Computed values

r2SCAN gives GaMg₂Ru₂ (P4/mbm) a net magnetization of 0.30 Bohr magnetons per atom.
r2SCAN+rVV10 gives Br₅LiSrTl₂ (Cmc2₁) a shortest Li–Br distance of 2.45 Å, a shortest Sr–Br distance of 3.00 Å and a shortest Tl–Br distance of 3.23 Å.
r2SCAN predicts that Al₉Cu₂Sr (I4₁/amd) has a R(450 nm) of 74 %, a R(550 nm) of 76 %, a R(633 nm) of 79 % and a R(650 nm) of 80 %.
r2SCAN+U predicts that Mn2CrO4 (P-1) has an electron effective mass m_n* (density of states) of 2.2 m_e, an electron effective density of states (Nc) at 300 K of 8.4e+19 per cm³, an energy separation to the next conduction band of the same spin of 0.13 eV, a separation between the spin-up and spin-down conduction band minima of 0.03 eV, an effective mass of holes of 3.0 m_e and a hole DOS effective mass of 3.8 m_e.